{"formula": "intermetallic RhCu4Al5", "sg": "C2/m", "xc": "MS0", "density of states within about 0.2 eV of the Fermi level [states/eV per atom]": 0.269}
{"formula": "zirconium vanadium palladium silicide (ZrVPd2Si4)", "sg": "Pmmm", "xc": "WC", "density of states within about 0.2 eV of the Fermi level [states/eV per atom]": 0.534}
{"formula": "intermetallic CoAg", "sg": "R-3m", "case": "-0.8% biaxial strain in the (0001) plane", "xc": "DFT-HSE06", "remark": "doubtful: the run may have ended in a false, metastable or unconverged electronic or spin state", "density of states within about 0.2 eV of the Fermi level [states/eV per atom]": 0.454, "spin polarisation near the Fermi level [%]": -52.96, "largest spin moment on one atom [μB]": 2.201}
{"formula": "intermetallic Fe5CoPd2Ni2", "sg": "P4/mmm", "case": "-1% biaxial strain in the (001) plane", "xc": "DFT-HSE06", "remark": "doubtful: it relaxed to a cell whose proportions differ from the given one's by over 8%", "density of states within about 0.2 eV of the Fermi level [states/eV per atom]": 0.285, "spin polarisation near the Fermi level [%]": -24.21, "largest spin moment on one atom [μB]": 3.543, "energy relative to the unstrained cell [meV/atom]": 0.127, "mean in-plane stress, positive in tension [GPa]": -0.478}
{"formula": "intermetallic Mg5PdIn2", "sg": "I4/mmm", "case": "+1% biaxial strain in the (001) plane", "xc": "DFT-r2SCAN", "remark": "doubtful", "density of states within about 0.2 eV of the Fermi level [states/eV per atom]": 0.309}
{"formula": "intermetallic Ni5Co2Sn", "sg": "I4/mmm", "case": "at 10 GPa", "xc": "DFT (LDA)", "density of states within about 0.2 eV of the Fermi level [states/eV per atom]": 1.019, "spin polarisation near the Fermi level [%]": -53.71, "largest spin moment on one atom [μB]": 1.477}
{"formula": "LuMn2Sn2", "sg": "I4/mmm", "case": "on the lattice of LuMn2Ge2", "xc": "SCAN+rVV10", "density of states within about 0.2 eV of the Fermi level [states/eV per atom]": 0.585, "spin polarisation near the Fermi level [%]": -16.64, "largest spin moment on one atom [μB]": 2.500}
{"formula": "intermetallic Ti4ReCo", "sg": "Cmmm", "xc": "DFT (LDA)", "density of states within about 0.2 eV of the Fermi level [states/eV per atom]": 1.295}
{"formula": "intermetallic MnCo4Ga5", "sg": "P4/mmm", "xc": "AM05", "density of states within about 0.2 eV of the Fermi level [states/eV per atom]": 0.484, "spin polarisation near the Fermi level [%]": -0.54, "largest spin moment on one atom [μB]": 2.353}
{"formula": "intermetallic LaPtAuPb2", "sg": "P4/nmm", "xc": "WC", "density of states within about 0.2 eV of the Fermi level [states/eV per atom]": 0.439}
{"formula": "niobium vanadium molybdenum silicide (NbV3Mo2Si2)", "sg": "Pmm2", "case": "+1% uniaxial strain along [010]", "xc": "HISS", "density of states within about 0.2 eV of the Fermi level [states/eV per atom]": 0.297, "energy relative to the unstrained cell [meV/atom]": 1.818, "uniaxial stress, positive in tension [GPa]": 4.149}
{"formula": "barium gadolinium sulfide (BaGdS2)", "sg": "R-3m", "case": "-3.6% biaxial strain in the (0001) plane, other dimensions held", "xc": "DFT-PBEsol", "density of states within about 0.2 eV of the Fermi level [states/eV per atom]": 0.515, "mean Fermi velocity [10⁵ m/s]": 4.337, "spin polarisation near the Fermi level [%]": -40.78, "largest spin moment on one atom [μB]": 6.737, "energy relative to the unstrained cell [meV/atom]": 31.70, "mean in-plane stress, positive in tension [GPa]": -5.908}
{"formula": "Sc4Te3Se", "sg": "Cmmm", "case": "-2.4% uniaxial strain along [100]", "xc": "SCAN", "density of states within about 0.2 eV of the Fermi level [states/eV per atom]": 0.591}
{"formula": "Pd3FePt4", "sg": "P4/mmm", "case": "on the lattice of Mn3FePt4", "xc": "HISS", "density of states within about 0.2 eV of the Fermi level [states/eV per atom]": 0.447, "spin polarisation near the Fermi level [%]": -59.08, "largest spin moment on one atom [μB]": 3.720}
{"formula": "In3P2As", "sg": "I4/mmm", "xc": "r²SCAN+D3(BJ)", "density of states within about 0.2 eV of the Fermi level [states/eV per atom]": 0.493}
{"formula": "MnP-type iridium monosilicide", "xc": "BLYP", "density of states within about 0.2 eV of the Fermi level [states/eV per atom]": 0.440}